DFT results

Q: What does r2SCAN ΔSCF on r2SCAN+rVV10 geometries give for an F atom (in ClF; bonded to Cl) of reacted ClF3 (split into ClFO (with O from the slab, with no bond to the surface) and 2 × F (on Si)) on dehydrated amorphous SiO2 with strained, exposed Si sites and 1.4 free OH/nm² (adsorbate coverage of 0.69 per nm²) (remark: not checked against measurements; one small patch, and a learned potential made the glass; the surface is metastable, as it has a lower form; other products may be lower; less sure, as electrons probably drifted into a level that the hole pulls down)?
A: The core-level F 1s binding-energy shift (relative to F bonded to Cl in gaseous ClF3, the mean over its unlike such atoms) is -0.53 eV and the final-state (screening) part of the F 1s shift (relative to F bonded to Cl in gaseous ClF3, the mean over its unlike such atoms) is -1.06 eV.